DFT results

At the r²SCAN level, Sn3SiGe8 [P31m] shows a DOS near EF (about ±0.4 eV) of 0.081 states/eV per atom and a mixing energy relative to SnGe3 and SnSi3 in the P3m1 structure of 5.507 meV/atom.
At the GGA-PBE level, a neutral H interstitial in CaNiZnP2 [I-4m2] (25-atom cell) shows a DOS near EF (about ±0.4 eV) of 0.345 states/eV per atom.
According to r²SCAN, a neutral O interstitial in β-MoB [Cmcm] (28-atom cell) has a DOS near EF (about ±0.4 eV) of 0.380 states/eV per atom.
At the GGA-PBEsol level, V_Zr^× (next to 4 C and 2 O) in Zr2CO [P4/mmm] (supercell size: 32 atoms) shows a DOS near EF (about ±0.4 eV) of 0.326 states/eV per atom.
According to GGA-PBEsol, Ta_Ca in intermetallic CaCu5 [P6/mmm] (25% Ta substitution) has a DOS near EF (about ±0.4 eV) of 0.510 states/eV per atom.
According to r²SCAN, AcN [P63mc] has a DOS near EF (about ±0.4 eV) of 0.049 states/eV per atom.
According to GGA-PBEsol, Ge substituting for Si (next to 1 Hf, 2 Si, 4 Ti and 2 Zr) in HfZrTi2Si4 [P-1] (1 in 16) has a DOS near EF (about ±0.4 eV) of 0.360 states/eV per atom.
According to GGA-PBE, ordered Mg2Sn0.5Si0.5 [P4/mmm] has a DOS near EF (about ±0.4 eV) of 0.111 states/eV per atom and a frequency of the highest optical mode at Γ in the computed cell of 301.5 cm⁻¹.
According to GGA-PBEsol, Ni_Co in intermetallic HfCo2 [Fd-3m] (1 of 16 replaced) has a DOS near EF (about ±0.4 eV) of 1.234 states/eV per atom, a spin polarization near the Fermi level of -20.10 % and a largest local magnetic moment (spin contribution) of 0.469 μB.
At the r2SCAN+rVV10 level, WTaS2Se2 [P3m1] shows a DOS near EF (about ±0.4 eV) of 0.335 states/eV per atom.
At the r²SCAN level, V_Hf^× (site 2 of 2) in aluminum hafnium carbide (Al4Hf3C6) [R-3m] (supercell size: 52 atoms) shows a DOS near EF (about ±0.4 eV) of 0.238 states/eV per atom.
According to GGA-PBE, Li_Pd (site 1 of 3) in intermetallic Pd5Ni [P-3m1] (1 of 20 replaced) has a DOS near EF (about ±0.4 eV) of 1.382 states/eV per atom, a spin polarization near the Fermi level of -35.24 % and a largest local magnetic moment (spin contribution) of 0.963 μB.
According to r²SCAN, barium palladium bismuth arsenide (BaPd2BiAs) [P4mm] has a DOS near EF (about ±0.4 eV) of 0.538 states/eV per atom and a mixing energy relative to BaPd2As2 and BaPd2Bi2 in the P4/mmm structure of -3.319 meV/atom.
According to r²SCAN, Ga_Si (site 2 of 2) in vanadium molybdenum cobalt silicide (V3MoCo4Si4) [P-43m] (25% Ga substitution) has a DOS near EF (about ±0.4 eV) of 0.044 states/eV per atom.
According to GGA-PBEsol, Al_Si in Si4Ge3C [P-43m] (1 of 16 replaced) (remark: doubtful) has a DOS near EF (about ±0.4 eV) of 0.179 states/eV per atom.
At the r²SCAN level, Ag_Zr^× in intermetallic ZrAg [R-3m] (supercell size: 32 atoms) shows a DOS near EF (about ±0.4 eV) of 0.836 states/eV per atom.
At the GGA-PBEsol level, intermetallic Ti2Ag [I4/mmm] shows a DOS near EF (about ±0.4 eV) of 0.774 states/eV per atom.
At the r²SCAN level, C_B in yttrium hexaboride [Pm-3m] (4.17% C substitution) shows a DOS near EF (about ±0.4 eV) of 0.123 states/eV per atom.
According to GGA-PBE, intermetallic CuBi [P63/mmc] (remark: doubtful: the average over energy may be far from the value at the Fermi level itself, and can even change the other way) has a DOS near EF (about ±0.4 eV) of 0.405 states/eV per atom.
According to r2SCAN+SOC, MoAl5 [C2/c] has a DOS near EF (about ±0.4 eV) of 0.234 states/eV per atom.
At the r²SCAN level, lithium titanium sulfide (LiTi3S6) [P-3m1] (remark: doubtful) shows a DOS near EF (about ±0.4 eV) of 0.333 states/eV per atom.
At the GGA-PBE level, V_C^× in NbTaCN [R3m] (supercell size: 28 atoms) shows a DOS near EF (about ±0.4 eV) of 0.356 states/eV per atom.
According to GGA-PBEsol, ordered Hf0.25Zr0.5Ti0.25N [Pmm2] has a DOS near EF (about ±0.4 eV) of 0.345 states/eV per atom.
At the GGA-PBE level, Zn substituting for Ni in NiSi [Pmmn] (under +0.75% of biaxial strain in the (001) plane, 6.25% Zn) shows a DOS near EF (about ±0.4 eV) of 0.355 states/eV per atom.